Simulation summary

1. the reaction cyclo[CH(O)CHCHCH2CHCH]* + O* → cyclo[CH(O)CHCHCHCHCH]* + OH* on Rh(100): harmonic transition-state theory on rev-vdW-DF2 (remark: this method missed its lab check on barriers; a lower minimum than the products' lies just after the saddle) base-10 logarithm of the per-site reverse rate constant in s⁻¹ at 300 °C and unit coverages 0.3
2. F-43m phase of BP with S-for-P substitution at 3.12% of the P positions (doping level 1.3×10²¹ cm⁻³), neutral dopants on a regular lattice, r2SCAN cell of the dopant-free crystal, SOC off: r2SCAN meta-GGA (remark: the same calculation in HSE06 missed its lab check) calculated doping-induced band gap change between the host-like band edges -0.008 eV
3. α-cristobalite SiO<sub>2</sub>(101) with a single-silanol density of 4.9 nm⁻², reaction O-H* + BCl3 + NMe3 → O-BCl2* + NMe3·HCl (first ligand exchange), in-plane supercell area of 1.63 nm²: HSE06-D3(BJ)//r2SCAN+rVV10 (remark: other bonds change too) calculated band gap of the thin slab after the reaction step (surface states included, any gas-phase product removed) 7.43 eV, vacuum-referenced highest occupied level of the reacted slab once any volatile product has desorbed -8.86 eV, E<sub>LUMO</sub> of the reacted slab vs. vacuum (any gas-phase product removed) -1.43 eV
4. Ia-3 phase of In<sub>2</sub>O<sub>3</sub> with chlorine incorporated at 1.04% of its oxygen sites (4.8×10²⁰ dopants per cm³), neutral dopants on a regular lattice, r2SCAN cell of the dopant-free crystal, SOC off: r2SCAN meta-GGA (remark: not checked against measurements) folding-corrected band slope dE/dk at the Fermi surface relative to the undoped band's 1, retained spectral weight (unfolded band, Fermi surface) 99 %, relative Cl weight in the band's Fermi-surface states 0.4 %, band weight on replaced host atom (undoped, at FS) 0.4 %
5. β-Ga<sub>2</sub>O<sub>3</sub>, Ga<sub>i</sub>-Mg<sub>Ga</sub> complex, charge 0, on the Ga site with 6 O at 1.94 to 2.08 Å, atom: Mg with 6 O at 1.90 to 2.24 Å and 1 Ga at 2.56 Å, part of the defect: r2SCAN meta-GGA ground-state q<sub>Bader</sub>(Mg) 1.68 e
6. Ge vacancy defect near the (001) Ge/GeO<sub>2</sub> interface, 0.1 Å into the amorphous GeO2 from interface 2, at a site bonded to 1 Ge + 3 O, Fermi level at the VBM of Ge, against Ge: HISS (remark: one site in one model; includes a wider rearrangement of the stack; the carrier is trapped on other atoms nearby; not converged with the cell's size; not checked against measurements) formation energy, charge state +1 1.47 eV
7. elementary step SiI<sub>2</sub>* → SiI* + I* on the Si-terminated (10-12) surface of NbSi<sub>2</sub> at a preadsorbed Si coverage of 15.6 nm⁻², in-plane cell area 1.53 nm²: harmonic transition-state theory on optB88-vdW//rev-vdW-DF2 (remark: the same calculation in rev-vdW-DF2 missed its lab check on clean surfaces' barriers; the layer has a lower arrangement that the search missed; the surface itself rearranges; the layer is metastable) base-10 logarithm of the reactive sticking coefficient at 300 °C 0.0
8. tetragonal Al<sub>3</sub>Hf [I4/mmm, no. 139], tetragonal D0_22-ordered, space group I4/mmm (No. 139): PBEsol on rescaled r2SCAN geometries (remark: not checked against measurements) bulk ballistic G/A along [010] (T = 300 K) 0.521 ×10¹⁵ S/m²
9. O vacancy with 2 N in place of 2 O beside it near the interface of SiO2 on the polar faces of GaN, interface 1 between GaN (Ga face, (0001)) and amorphous SiO<sub>2</sub>, 0.7 Å into the SiO<sub>2</sub>: HSE06 hybrid DFT (remark: one site in one model; the defect moves or rebonds away from this site) total spin magnetisation in charge state -1 1 Bohr magnetons, largest atomic Hirshfeld spin population, on Ga, charge state -1 0.50 Bohr magnetons
10. adsorbed BCl<sub>3</sub> on β-Si<sub>3</sub>N<sub>4</sub>(10-10) with surface densities of 4.5 nm⁻² NH<sub>2</sub> and 4.5 nm⁻² NH, molecular adsorption, coverage 0.76 nm⁻²: r2SCAN+rVV10 (remark: not checked against measurements) energy of adsorption, negative when adsorption is favorable -1.75 eV
11. gas-phase dissociative electron attachment e⁻ + BMe3(SMe2) → BMe2(SMe2) + CH3⁻: ωB97M-V//ωB97X-D3(BJ) (remark: not checked against measurements) 0 K thermochemical threshold energy 3.78 eV
12. monoclinic BiSbTe<sub>3</sub> [P2/m, no. 10], S<sub>Te</sub>, ordered alloy, 2n site, 1 Sb + 2 Bi nearest neighbours at a mean 3.04 Å: DD-RSH-CAM S–Sb nearest-neighbour bond length for charge 0 2.60 Å, sulfur displacement from the lattice site in the 0 charge state 0.49 Å
13. ZnO, layered hexagonal, buckling suppressed by constraint, Y dopant on 8.33% and compensating V<sub>cation</sub> on 4.17% of cation sites, fully relaxed, single Zn<sub>42</sub>Y<sub>4</sub>O<sub>48</sub> SQS: r2SCAN+rVV10 mean Bader net atomic charge on zinc 1.30 e, mean Bader net atomic charge on yttrium 2.17 e, mean Bader net atomic charge on oxygen -1.32 e
14. monoclinic HfO<sub>2</sub> [P2<sub>1</sub>/c, no. 14], S<sub>O</sub>-Ba<sub>Hf</sub> complex, charge +1, spin 1/2, on the O site with 3 Hf at a mean 2.08 Å, about C1 symmetry, nucleus: S with 2 O at 1.66 to 2.02 Å, 3 Hf at 2.48 to 3.21 Å and 1 Ba at 2.84 Å, part of the defect and with the most spin: r2SCAN on HSE06 geometries (remark: this charge is never the stable one) atomic spin population (Voronoi partitioning) 0.481 electrons
15. reaction Al(CH3)2Cl* → Al(CH3)2* + Cl* on Al-terminated γ-TiAl(110) precovered with 3.7 CH3CH(CH3)O per nm², in-plane cell area 1.37 nm²: rev-vdW-DF2 (remark: this method missed its lab check on clean surfaces' barriers; an adsorbed state may be short-lived; the layer rearranges into a higher form than its reference, and a lower one may exist; the search may have missed a lower arrangement of the layer; no saddle, as the path falls straight to the products) forward barrier on the proposed reaction coordinate, measured from the adsorbed reactant 0.23 eV
16. clean monoclinic ZrO<sub>2</sub>(001), ordered monolayer of the thiol C8H18S (R-SH → RS* + H*, R = octyl, H* on a surface anion), 3.73 molecules/nm², 1 per cell: rev-vdW-DF2 (remark: this kind of calculation missed its lab check; such tilts were far too large) θ<sub>tilt</sub> of the chains (vs surface normal) 49 degrees
17. Cu(P(CH3)3)(acac) adsorbed on Al-terminated θ-CuAl2(001) precovered with 5.5 CH3 per nm², 1.83 nm² cell, acac: acetylacetonate: rev-vdW-DF2 (remark: the surface itself rearranges; the layer rearranges into a higher form than its reference, and a lower one may exist; it may split as it lands) r(Cu–P) within the adsorbate 2.26 Å, d<sub>max</sub>(C-P) within the adsorbate 1.84 Å
18. reaction MoCp2* → Mo(Cp)* + (Cp)* on Si-terminated Mo5Si3(110): harmonic transition-state theory on rev-vdW-DF2 (remark: this method missed its lab check on barriers; the barrier may be far too high, as the path may not begin at the reactant's lowest pose; the saddle is mainly another motion than the bond's breaking) log10(k<sub>f</sub>/s⁻¹) at 200 °C 2.9, log10(k<sub>f</sub>/s⁻¹) at 300 °C 4.8, log10(k<sub>f</sub>/s⁻¹) at 400 °C 6.2, base-10 logarithm of the per-site reverse rate constant in s⁻¹ at 300 °C and unit coverages 0.4
19. MgF2 [P42/mnm], rutile-type structure, in shear on (001) along [010], other stresses relaxed: RPBE true stress in shear at 1.4% strain 0.68 GPa, true stress in shear at 3.5% strain 1.69 GPa, true stress in shear at 7% strain 3.37 GPa, true stress in shear at 10.5% strain 5.02 GPa, true stress in shear at 14% strain 6.60 GPa, true stress in shear at 17.5% strain 8.13 GPa
20. a-In-Zn-O (cation ratio In:Zn = 1:5), O atom (bonded to 4 Zn; 3.56 Å from the defect) at an O vacancy (charge 0; the missing O was bonded to 2 In and 2 Zn; nearest metals In at 1.5 Å, Zn at 2.0 Å, In at 2.5 Å, Zn at 2.5 Å and Zn at 3.3 Å): r2SCAN meta-GGA (remark: not checked against measurements; a learned potential made the glass; includes a lasting rearrangement of the glass; with the core hole its sign may differ) ΔE<sub>B</sub>(O 1s, initial state) with respect to the pristine-film O average -0.56 eV, initial-state O 1s core-level binding energy shift relative to the same atom in the defect-free structure 0.03 eV
21. zircon-type ZrSiO<sub>4</sub>, V<sub>O</sub>-F<sub>O</sub> complex, charge 0, spin 1/2, about Cs symmetry, nucleus: O with 1 Si at 1.63 Å and 2 Zr at 2.14 to 2.29 Å, 5.11 Å from the atom with the most spin: r2SCAN on HSE06 geometries (remark: this charge is never the stable one; in a test radical the isotropic part was over 25% off the all-electron value) isotropic hyperfine parameter a for ¹⁷O -9.66 MHz, anisotropic ¹⁷O hyperfine coupling constant b (A∥ = a + 2b) -1.07 MHz
22. Si dangling bond bonded to two O atoms and one Si atom near the interface between SiO<sub>2</sub> and Si(111), 1.4 Å into the amorphous SiO2 from interface 1, total charge 0, reaction: Si-H + H2O → Si-OH + H2: r2SCAN+rVV10 (remark: one path at one site in one model; not checked against measurements) forward activation energy 1.57 eV, backward barrier 2.14 eV, energy of the final state relative to the initial state -0.57 eV
23. Br adsorbed on clean Pd(111), coverage 3.8 nm⁻², reaction Br(g) → Br(surface), surface area of 0.79 nm² per cell: r2SCAN+rVV10 (remark: this method missed its lab check; its electronic state is in doubt; r2SCAN+rVV10's magnetism here may be an artefact) mean ΔE<sub>rxn</sub> from zero up to this coverage -3.30 eV
24. polar o-Hf<sub>0.5</sub>Zr<sub>0.5</sub>O<sub>2</sub> co-doped with cation-site Sc (3.12%) and anion-site F (1.56%), stress-free, one SQS (Zr<sub>16</sub>Hf<sub>15</sub>ScO<sub>63</sub>F), homogeneous switching, polar layers become spacers and spacers become polar: GGA-PBEsol (remark: the same calculation in r2SCAN+rVV10 missed its lab check; another path to the same state is lower; real films switch at far lower fields) E<sub>c</sub> (intrinsic, max. path slope, forward) 17.0 MV/cm, backward intrinsic coercive field (maximum-slope estimate from the switching path) 15.0 MV/cm